DFT results

crystal; theory; interfacial energy per unit area (γ_int) [J/m2]
AlGaAs2 (001) with a Eu overlayer; DFT-r2SCAN; -2.02
Nb5Si3 on Si(001); DFT-r2SCAN; 1.57
GaP (110) with a Sc overlayer; DFT-r2SCAN; -2.86
NbC on CdSe(10-10); DFT-r2SCAN; 0.323